Q: What does mBEEF give for K substituting for Rb in RbMgCrF6 (P312) (25% K)?
A: The total magnetization of the cell is 12 μB and the highest spin moment of any atom is 2.905 μB.

Q: What does PBEsol give for NiCo3(11-20) surface (R-3m) (t_film = 3.7 Å)?
A: The workfunction is 4.58 eV.

Q: What does r²SCAN+SOC give for an As dopant on a Ge site in Ir2Mg4GeSi (P-6m2) (substituted fraction x = 1/4)?
A: The near-Fermi-level density of states (DOS, window half-width ≈ 0.4 eV) is 0.239 states/eV per atom.

Task: estimate the HSE06 result for a (100) slab of Na3H2I (film thickness ~9 Å, plane indexed on the ordered lattice, K replacing the outermost Na atoms).
Answer: E_vac − E_VBM 4.60 eV